Task: estimate the DFT-LDA result for fluorite-type nickel disilicide ((111) plane strained biaxially by +3.6%).
Answer: lowest optical phonon at the zone centre (negative if imaginary) 262.6 cm⁻¹

Q: What does r2SCAN meta-GGA give for monoclinic Bi2CuO6V in C2/m, No. 12 (with the lattice vectors of CuBi2MnO6) (remark: doubtful: a control may not isolate what it is meant to, or may not be quite as described)?
A: The lowest optical phonon at the zone centre (negative if imaginary) is -56.57 cm⁻¹.

Q: What does HISS give for monoclinic SSc4Se3Te2 in C2, No. 5?
A: The lowest optical phonon at the zone centre (negative if imaginary) is 27.54 cm⁻¹.

Task: estimate the r2SCAN meta-GGA result for orthorhombic indium tantalate in Cmmm, No. 65 (under +4.5% shear between [010] and [100]).
Answer: lowest optical phonon at the zone centre (negative if imaginary) 11.65 cm⁻¹, mean electronic relative permittivity 4.592 and long-wavelength refractive index (mean over directions) 2.143

Task: estimate the MACE-MPA-0 (machine-learned potential) result for FeB-type hafnium monosilicide ((100) plane strained biaxially by +1%).
Answer: lowest optical phonon at the zone centre (negative if imaginary) 85.99 cm⁻¹

Q: What does GGA-PBEsol give for HgTl2PbCl4 in C2/m (-2% biaxial strain in the (100) plane)?
A: The lowest optical phonon at the zone centre (negative if imaginary) is 18.96 cm⁻¹, the mean electronic relative permittivity is 5.492 and the long-wavelength refractive index (mean over directions) is 2.344.

Q: What does HSE06 hybrid DFT give for tetragonal MoPtZn in P4mm, No. 99?
A: The lowest optical phonon at the zone centre (negative if imaginary) is 68.67 cm⁻¹.

Task: estimate the GGA-PBEsol result for hexagonal TeZr2 in P6_3/mmc, No. 194.
Answer: lowest optical phonon at the zone centre (negative if imaginary) 68.77 cm⁻¹

Task: estimate the PET-OMat-S (machine-learned potential) result for rhombohedral AlGa3N3Sb in R3m, No. 160.
Answer: lowest optical phonon at the zone centre (negative if imaginary) 96.11 cm⁻¹

Q: What does GGA-PBEsol give for NbO in Pm-3m (+1% uniaxial strain along [111])?
A: The lowest optical phonon at the zone centre (negative if imaginary) is 158.9 cm⁻¹.

Q: What does r2SCAN meta-GGA give for SnTl2Se2O8 in R-3m?
A: The lowest optical phonon at the zone centre (negative if imaginary) is 13.44 cm⁻¹, the mean electronic relative permittivity is 4.054, the long-wavelength refractive index (mean over directions) is 2.013 and the birefringence (extraordinary less ordinary index) is -0.028.

Task: estimate the r2SCAN meta-GGA result for L12 NbRh3 ((111) plane strained biaxially by -2%).
Answer: lowest optical phonon at the zone centre (negative if imaginary) 142.5 cm⁻¹